Calculated properties

formula & space group & case & method & remark & k_L (300 K, defect conc. 1e17 cm⁻³) [W/m-K] & phonon heat conductivity for 1 × 10¹⁸ defects per cubic centimetre at room temperature [W/m-K] & κ_L at room temperature with 1 × 10¹⁹ defects/cm³ [W/m-K] & κ_L at room temperature with 1 × 10²⁰ defects/cm³ [W/m-K] \\
\hline
4H-SiC & P63mc & Mn on C's site, 4H polytype, quasi-cubic (k) C site, charge +2, 3 unpaired electrons, Mn relaxed off the site, like an interstitial beside a vacancy, no free-carrier scattering, averaged over directions & PBEsol (partly with r2SCAN force constants) + T-matrix and Boltzmann transport & the same calculation in r2SCAN missed its lab check on dopants that give free carriers; the defect's scattering is probably a little low; leaves out scattering by the defect's spin or reorientation; from a small supercell, whose images affect the defect strongly & 422 & 397 & 287 & 127 \\